First-principles data

Compound, Space group, Case, experiment, Method, Calculated band gap Eg [eV]
Nb2Ru3Co, R-3m, -, -, DFT-PBEsol, 0.00
In4AlP4As, Imm2, -, -, DFT-r2SCAN, 1.18
KC, Immm, -, -, DD-r2SCANH, 6.53
Ca5SeS3Te, Cm, -, -, rev-vdW-DF2, 1.92
LiHfPtIn, F-43m, -, -, DD-RSH-CAM, 1.16
Bi3AsTe6, R3m, -, -, HSEsol, 0.57
ZnHfN2, P3m1, "uniaxial strain ∥ [0001]: +4.5%, transverse dimensions constant", -, DFT-HSE06, 2.78
m-hafnium(IV) oxide, -, sheared by +1.12% between the [001] and [010] axes, "unstrained HfO2 (monoclinic, P21/c): band gap = 5.8 eV", mBJ, 5.66
AlN, R3m, -, "AlN (adamantine, P63mc): band gap = 6.2 eV (300 K)", DSH, 6.22
WMoSiGe3, Amm2, -, -, HSE12+SOC, 0.00
Lu4CS3, I4/mmm, lattice fixed to that of Sc4CS3, -, DFT-r2SCAN, 0.00
As2Se3 (diarsenic triselenide), C2/m, -, "As2Se3 (amorphous): optical gap = 1.76 eV (300 K, liquid quenched)", DFT (LDA), 0.48